Computed values

The Y-Y pair (Y<sub>La</sub>–Y<sub>La</sub>) in A-lanthanum oxide (charge -1, spin 1/2, about C1 symmetry, nucleus: La with 7 O at 2.34 to 2.93 Å, 3.79 Å from the atom with the most spin) was studied in DD-PBE0 on HSE06 geometries (remark: the defect's images may have set the spin's place; the isotropic part lacks core polarization), where its A<sub>iso</sub>(¹³⁹La) equals -2.32 MHz and its ¹³⁹La dipolar hyperfine term A<sub>dip</sub> (A∥ = A<sub>iso</sub> + 2A_dip) equals 5.26 MHz.
A N substitutional on Se in 2H-tungsten diselenide (P6<sub>3</sub>/mmc) (N↑ − N↓ equivalent to 1 μB at q = 0 and 0 μB at q = -1) was studied in r2SCAN meta-GGA (remark: this method missed its lab check), where its charge-state transition level (0/-) referenced to the VBM equals 0.23 eV and its charge-state transition level (0/-) under the CBM equals 0.85 eV.
Within HSE06 hybrid DFT, the H-C pair (H<sub>i</sub>–C<sub>B</sub>) in hexagonal boron nitride (at the measured lattice, charge +1, spin 1/2, about C3v symmetry, nucleus: B with 3 N at 1.43 to 1.47 Å, 2.9 Å from the atom with the most spin, mean of 6 alike) (remark: this charge is never the stable one; in a test radical the isotropic part was over 25% off the all-electron value) is found to have a smallest-magnitude principal value of the ¹¹B hyperfine tensor of -4.26 MHz, a middle ¹¹B hyperfine tensor eigenvalue (ordered by magnitude) of -6.78 MHz, a largest-magnitude principal value of the ¹¹B hyperfine tensor of -7.77 MHz and a core spin-polarisation contribution to the ¹¹B Fermi contact term of 0.79 MHz.
A Be substitutional on Si in 4H-silicon carbide (4H polytype, charge -1, spin 1/2, on the hexagonal site of Si, about Cs symmetry, nucleus: Si with 4 C at 1.85 to 1.90 Å, 1.85 Å from the atom with the most spin, mean of 2 alike) was studied in DD-PBE0 on HSE06 geometries, where its integrated spin magnetization in the atom's Voronoi volume equals 0.006 electrons.
Solute La atoms in osmium (Os) (P6<sub>3</sub>/mmc) was studied in r2SCAN meta-GGA (remark: this method missed its lab check on differences between solutes; may not be converged with the cell's size; this route is in doubt), where its activation energy for vacancy-mediated diffusion at equilibrium, referenced to the most stable site equals 4.63 eV.
W on In's site near the interface of amorphous HfO2 on amorphous In3GaZn2O8 (0.7 Å into the amorphous In3GaZn2O8 from interface 2, at a site bonded to 6 O) was studied in HSE06 hybrid DFT (remark: one site in one model), where its total spin magnetisation in charge state +3 equals 0.00 μB, its shortest bond distance from the W atom, to a neighbouring O, charge state +3 equals 1.777 angstrom and its partial charge of the tungsten atom from intrinsic atomic orbitals, charge state +3 equals 2.01 e.
Within transition-state theory with Eckart tunneling on ωB97M-V//ωB97X-D3(BJ), the gas-phase conversion of AlH(CH<sub>3</sub>)<sub>2</sub> to AlH(CH<sub>3</sub>)(PH<sub>2</sub>) via protonolysis by PH<sub>3</sub> with release of CH<sub>4</sub> (remark: this method missed its lab check on rates) is found to have a high-pressure-limit log₁₀(reaction efficiency per collision) at 100 °C of -17.4, a high-pressure-limit log₁₀(reaction efficiency per collision) at 200 °C of -14.7, a high-pressure-limit log₁₀(reaction efficiency per collision) at 300 °C of -12.8 and a high-pressure-limit log₁₀(reaction efficiency per collision) at 400 °C of -11.5.
Within r2SCAN-D4//ωB97X-D3(BJ), the gas-phase abstraction Ru(CH3)Cp(CO)2 + O → Ru(CH2)Cp(CO)2 + OH (remark: the same calculation in ωB97M-V missed its lab check on activation energies; one step's saddle wasn't found in DFT) is found to have an enthalpy of the transition state at 298 K relative to the separated reactants for step 1 of 2 on the triplet pathway of -45.0 kJ/mol.
Within r2SCAN ΔSCF, a Zn atom (neighbours O at 1.90, 1.97 and 2.05 Å; H at 1.65 Å; nearest metal Zn at 2.99 Å; 1.65 Å from the defect) at interstitial H (charge -1; as H on metal; nearest metals Zn at 1.6 Å, Zn at 1.8 Å, Ga at 2.8 Å, Zn at 2.9 Å and Zn at 2.9 Å) in non-crystalline Ga-Zn oxide of metal composition Ga:Zn = 1:1 (remark: not checked against measurements; a learned potential made the glass; usually not the lowest form at this charge; without the cell's charged background, about 0.2 eV higher per unit of positive charge) is found to have a Zn 2p core-level binding energy shift relative to the Zn average in the defect-free film of -0.45 eV.
An In atom (with a share of the trapped electrons; neighbours O at 2.07, 2.15, 2.23 and 2.62 Å; H at 2.18 Å; nearest metal In at 2.97 Å; 1.72 Å from the defect) at an O vacancy holding one H (charge -1; as H on metal; the missing O was bonded to 4 In; nearest metals In at 1.7 Å, In at 2.4 Å, In at 2.4 Å, In at 2.8 Å and Zn at 3.4 Å) in non-crystalline In-Zn oxide of metal composition In:Zn = 5:1 was studied in r2SCAN ΔSCF (remark: not checked against measurements; a learned potential made the glass; metals trap two of the electrons, and in HSE06 such forms are almost never as stable as charge +1; without the cell's charged background, about 0.2 eV higher per unit of positive charge), where its In 3d core-level binding energy shift relative to the In average in the defect-free film equals -0.22 eV.
Within ωB97X-D3(BJ), the homogeneous gas reaction in which TiHF<sub>3</sub> and SiH<sub>4</sub> swap ligands to yield TiH<sub>2</sub>F<sub>2</sub> and SiH<sub>3</sub>F is found to have a 298 K reaction entropy at 1 bar of 17.0 J/(mol K) and a zero-point energy difference (products minus reactants) of -1.4 kJ/mol.
Within PBE0-D3(BJ)//ωB97X-D3(BJ), the gas-phase ReF<sub>6</sub> + TiCl<sub>4</sub> ligand-exchange product complex before dissociation into ReClF<sub>5</sub> and TiCl<sub>3</sub>F (spin-1/2 state) (remark: not checked against measurements; strong spin-orbit coupling is left out) is found to have a H(298 K) − ΣH(free reactants, 298 K) of -26.9 kJ/mol.
Within HISS, a Si dangling bond (backed by two O and one Si) with added F near the interface of SiO2 on Si(001) (model 2) (0.9 Å into the amorphous SiO2 from interface 1) (remark: one site in one model; a nearby site is lower; a lower state of another sort isn't counted; the site was built around H, so may be tight; a lower structure may be missing; not checked against measurements) is found to have an energy required to remove the F atom to a free neutral atom at fixed defect charge 0 of 6.55 eV.
Within PBE0-D3(BJ)/SMD//B3LYP-D4 with 12 explicit outer waters, the 0/−1 couple of [TiCl(OH)<sub>3</sub>(H<sub>2</sub>O)<sub>2</sub>] in water (remark: the method's mean absolute error on like measurements is 0.19 V) is found to have a standard reduction potential E° versus the standard hydrogen electrode of -0.38 V.
the aqueous cleavage of the Si-O bond of SiF-O at a corner of the cube Si8O12, whose other corners bear H (a cluster model of SiO2) by F⁻ (3 extra explicit H2O, [etchant] = 1 M, associative pathway) was studied in LC-ωPBE-D3(BJ)/SMD//B3LYP-D4 (remark: this method missed its lab check), where its ΔG<sub>RC</sub> relative to isolated reactants (T = 25 °C) equals 38.3 kJ/mol, its Gibbs free energy of the first transition state (Si-F bond formation) relative to the separated reactants at 25 °C equals 45.5 kJ/mol, its ΔG<sub>IM</sub> relative to the sum of the isolated reactants (adduct intermediate, T = 25 °C) equals 26.2 kJ/mol, its free energy of the second transition state (Si–O bond breaking) relative to the isolated reactants at 25 °C equals 78.7 kJ/mol and its relative Gibbs energy of the post-reaction complex (25 °C, separated reactants as zero) equals 14.1 kJ/mol.
a single Sb adatom on bare cubic TaN(100), distorted was studied in rev-vdW-DF2 (remark: a soft, vacancy-free slab, unlike the real crystal), where its shortest adatom–N bond length at the global-minimum site equals 2.27 angstrom, its height h at the preferred adsorption site, above the top atom of the clean surface equals 1.75 angstrom, its Bader charge at the lowest-energy site equals -0.19 e and its magnitude of the adatom's Hirshfeld magnetic moment (spin only) at the lowest-energy site equals 0.00 μB.
A P substitutional on Be in bromellite (beryllium oxide) was studied in DD-RSH-CAM (remark: an unsure finite-size correction; the host's gap may be too wide), where its charge-state transition level (3-/5-) referenced to the VBM equals 10.09 eV and its charge-state transition level (3-/5-) under the CBM equals 1.57 eV.
A C atom (bonded to 3 H and N; one of 8 alike) of intact adsorbed Hf(NMe2)4 on bare NiSi(010), in the setting Pnma, whose b is the shortest axis (coverage 0.44 per nm²) was studied in r2SCAN on r2SCAN+rVV10 geometries (remark: the thin slab distorts; the surface is metastable, as it has a lower form; partly dissociated, with a bond stretched by over 18%; a charge-transfer final state, so the main line may lie higher), where its Bader atomic charge q(C) in the core-hole final state, hole charge counted equals -0.78 e and its adsorbate's uptake of Bader electrons in response to core ionisation (overstates the charge transfer) equals 0.47.
the aqueous cleavage of the Sn-O bond of Sn(OH)-OSnOH (a cluster model of SnO) by acid hydrolysis with H3O⁺ (3 further explicit waters, etchant at 1 mol/L, hydrolysis) was studied in r2SCAN-D4/SMD//B3LYP-D4 (remark: this method missed its lab check; includes the metal's uptake of water; the metal may hold too few waters; forms with a further bridge, which can be much lower, were left out), where its ΔG<sub>RC</sub> relative to isolated reactants (T = 25 °C) equals -115.2 kJ/mol and its relative Gibbs energy of the post-reaction complex (25 °C, separated reactants as zero) equals -103.9 kJ/mol.
The band of the O-H stretch of hydrogen-bonded OH bonded to two Al (one mode per cell) at the reacting site before the step Ru(chd)(CO)3 → Ru(chd)(CO)2* + CO (chd = 1,3-cyclohexadiene) on hydroxylated α-Al<sub>2</sub>O<sub>3</sub>(0001) slab bearing 15.3 bridging OH per square nanometer of surface (1.4 nm² surface cell) was studied in r2SCAN+rVV10 (remark: such values missed their lab check in r2SCAN+rVV10; rough for a hydrogen-bonded group), where its ν<sub>anh</sub> (Morse estimate) equals 3375 cm-1.
Within PBEsol ΔSCF on r2SCAN+rVV10 geometries, a C atom (in CH3Ga; bonded to 3 H and Ga) of the adsorbed product of the step O-H* + O-GaMe2* → (O)2GaMe* + CH4 (earlier: GaMe3 binds at O-H and loses Me as CH4) on hydroxylated wurtzite ZnO(0001), with 5.6 bridging OH per nm² (coverage 0.92 per nm²) (remark: not checked against measurements; the slab has an unscreened polarization field; the product may have lower forms) is found to have a C 1s XPS chemical shift vs. gas-phase Ga(CH3)3 (C bonded to 3 H and Ga) of -2.23 eV.
Nb on Hf's site next to Sr on Hf's site in monoclinic HfO2 (P21/c) (charge 0, spin 1/2, about C1 symmetry, nucleus: Sr with 7 O at 2.33 to 2.47 Å, part of the defect, 2.37 Å from the atom with the most spin) was studied in PBEsol on HSE06 geometries (remark: this charge is never the stable one), where its integrated spin magnetization in the atom's Voronoi volume equals 0.018 electrons.
Within r2SCAN+rVV10, the reaction Ga-O + H2O → Ga-OH + H-O of one molecule with one Ga-O bond in non-crystalline InGaZnO<sub>4</sub> (at one 1.87 Å bond picked as typical, with the attacked Ga bonded to 5 O, and the leaving O to 1 Ga, 2 Zn and 1 In at angles of 103°, 106° and 131° to the bond, in the product) (remark: a learned potential made the glass; other bonds change too; the attacked bond doesn't fully break) is found to have a Ga–O distance (attacked atom to leaving atom) of 1.93 angstrom, a Ga–O distance (attacked atom to the molecule's O) of 1.98 angstrom, an O(molecule)–H(transferred) distance of 3.28 angstrom and a separation between the departing oxygen and the hydrogen being transferred of 1.04 angstrom.
Within r2SCAN+rVV10, an oxygen vacancy near the a-SiO<sub>2</sub>/β-Ga<sub>2</sub>O<sub>3</sub>(-201) interface (5.1 Å into the amorphous SiO2 from interface 1, total charge 0, reaction: Si-Si + a free H atom → Si• + H-Si, or a bridge of H) (remark: one path at one site in one model; not checked against measurements) is found to have an E<sub>TS</sub> − E<sub>FS</sub> of 1.28 eV.